DFT results

When interstitial N in MgCd4Se5 (I-4) is calculated with r2SCAN+rVV10, against HSE06's band edges, the donor depth below Ec is 1.71 eV, the acceptor CTL w.r.t. VBM is 1.77 eV and the depth of the defect's deepest level from the nearer band edge is 0.23 eV. When löllingite (FeAs2) is calculated with HSE06, the calculated minimum direct band gap is 1.74 eV and the calculated band gap with SOC is 1.31 eV. As measured, it has a band gap of 0.22 eV (298 K). We ran r²SCAN on Cu1 Ge3 Sr1 (I4mm, #107) and found that its ΔHf is -0.34 eV atom⁻¹. We ran r2SCAN, from the Fermi surface on WAlSi (P3212) and found that its average plasma frequency is 3.17 eV. When As2 Cr3 O2 Sr2 (I4/mmm, #139) is calculated with r²SCAN, the bulk elastic modulus is 76 GPa. When Ti6BeTe2 (P-62m) is calculated with r²SCAN, the bulk elastic modulus is 119 GPa. When Nb-site Y (Y_Nb) in Cl2 Nb1 Se2 (P-1, #2) is calculated with the study of a defect in HSE06 (on r2SCAN+rVV10's structures), the defect acceptor ionization energy EA − EV calculated with HSE06 is 1.03 eV and the min(ET − EV, EC − ET) for the deepest defect level in HSE06 is 0.85 eV. When Ag2 O3 (311) (Fdd2, #43) is calculated with r²SCAN (remark: may be polar), the E_surf is 0.95 J/m^2. When the (111) surface of Co2VGa (Fm-3m) is calculated with r²SCAN, the E_surf is 2.81 J/m^2. We ran the study of a defect in HSE06 (with r2SCAN's lattice and size correction) on Zn-site Li (Li_Zn) in Al1 P1 Se1 Zn1 (R3m, #160) and found that its defect acceptor ionization energy EA − EV calculated with HSE06 is 0.32 eV and its min(ET − EV, EC − ET) for the deepest defect level in HSE06 is 0.32 eV. We ran r²SCAN on interstitial Se in Pd7B3 (P63mc) and found that its difference in total cell magnetic moment (with minus without one interstitial Se atom) is 0.00 μ_B. We ran r2SCAN+U (on a learned potential's structures, which DFT didn't relax again where its forces were small, with any size correction from that potential's own relaxations) on Cr1 Fe5 O24 P6 (R3, #146) (ion: H, by: interstitial, directions: 3) and found that its 3D migration barrier of interstitial H is 0.962 eV. When La2ZnPdO6 (P21/c) is calculated with HSE06, the calculated minimum direct band gap is 3.03 eV, the calculated band gap with SOC is 2.99 eV, the calculated density is 7.29 g/cm3 and the decomposition energy (negative if stable) is -6 meV atom⁻¹. When O4 V1 W1 (Pbcn, #60) is calculated with r²SCAN, the ΔHf is -2.40 eV atom⁻¹. When Ge3 O32 Ti5 Zn16 (C2/m, #12) (no spin) is calculated with r2SCANh, the calculated density is 5.65 g/cm3. When Rb2 Se1 Te2 Ti1 (P-1, #2) is calculated with r2SCAN+rVV10, the degree of elongation of the equilibrium particle shape is 1.24, the Wulff shape flatness is 1.171, the percentage of total facet area from the dominant form in the equilibrium morphology is 21 %, the weighted surface energy γ̄ (Wulff shape) is 0.22 J/m^2, the 5 nm particle formation energy is -1.137 eV atom⁻¹ and the sphericity Ψ of the equilibrium particle shape is 0.90. When Nd5 Te2 Tl2 (Cmce, #64) is calculated with r2SCAN+rVV10, the degree of elongation of the equilibrium particle shape is 1.01, the Wulff shape flatness is 1.47, the percentage of total facet area from the dominant form in the equilibrium morphology is 35 %, the weighted surface energy γ̄ (Wulff shape) is 0.88 J/m^2, the 5 nm particle formation energy is -0.819 eV atom⁻¹ and the sphericity Ψ of the equilibrium particle shape is 0.91. We ran r²SCAN on YHf3N (Pm-3m) and found that its G is 55 GPa and its Young's modulus E is 143 GPa. We ran r²SCAN on Ba2 Cu1 O4 (I4/mmm, #139) and found that its net magnetic moment μ is 0.00 μB per atom. We ran HSE06 on Ba1 Cu1 S3 Y1 (Cmcm, #63) and found that its calculated Eg is 2.09 eV. When As1 Sc3 Te2 (C2/m, #12) is calculated with the RPA on formation and cohesion (on r2SCAN's orbitals), the atomisation energy per atom within the random phase approximation (RPA) is 4.55 eV atom⁻¹. When Ag1 Ga1 S3 Zn1 (C222_1, #20) is calculated with r²SCAN, the ΔHf is -0.73 eV atom⁻¹. We ran harmonic phonons in HSE06 (as a correction to r2SCAN's) on MgCdSe2 (P-4m2) and found that its lowest HSE06 optical phonon frequency at Γ (negative if imaginary) is 63 1/cm, its HSE06 hybrid-functional frequency of the top Gamma-point mode excluding the LO shift is 283 1/cm, its phonon ω_min over cell-doubling q (HSE06, < 0 if imaginary) is 38 1/cm, its wavenumber of the largest imaginary mode at the HSE06 level (written as negative, 0 if absent) is 0 1/cm, its upper limit of the phonon spectrum calculated with HSE06 is 318 1/cm and its ⟨ωph⟩ (HSE06) is 156 1/cm. When Dy3Ag3As4 (I-43d) is calculated with HSE06 (remark: 4f levels left out), the calculated Eg is 1.38 eV. We ran r2SCAN+rVV10 on In1 Pb1 Te2 (10-11) (R-3m, #166) and found that its E_surf is 0.38 J/m^2. We ran r²SCAN on Au1 S1 Ta5 (F-43m, #216) and found that its bulk elastic modulus is 199 GPa. We ran r2SCAN+rVV10 on S1 Se3 Ti3 (P6_3/m, #176) and found that its G is 51 GPa and its Young's modulus E is 123 GPa. When As7 Hg8 Mn1 P8 (Cm, #8) is calculated with r2SCAN+rVV10, the calculated density is 7.21 g/cm3, the decomposition energy (negative if stable) is 157 meV atom⁻¹, the atomisation energy per atom is 2.39 eV atom⁻¹ and the total DOS at the Fermi energy is 0.14 per eV per atom. We ran r²SCAN on ordered W0.5Mo0.5 (Cmmm, #65) and found that its degree of elongation of the equilibrium particle shape is 1.01, its Wulff shape flatness is 1, its percentage of total facet area from the dominant form in the equilibrium morphology is 29 %, its weighted surface energy γ̄ (Wulff shape) is 3.37 J/m^2, its 5 nm particle formation energy is 0.413 eV atom⁻¹ and its sphericity Ψ of the equilibrium particle shape is 0.96. When stannite-type Cu2FeSnSe4 (001) is calculated with r²SCAN, the ionisation energy is 5.04 eV. We ran r²SCAN on B2C18O4F12 (P21/c) and found that its degree of elongation of the equilibrium particle shape is 1.54, its Wulff shape flatness is 1.05, its percentage of total facet area from the dominant form in the equilibrium morphology is 46 % and its 5 nm particle formation energy is -1.083 eV atom⁻¹. When Nb1 Se1 Te1 (001) (P2_1/m, #11) is calculated with r2SCAN+D4, the E_surf is 0.15 J/m^2.